Simulation summary

GaAl3P3Sb in Cm, #8 / optB88-vdW / V/N 23 Å³/atom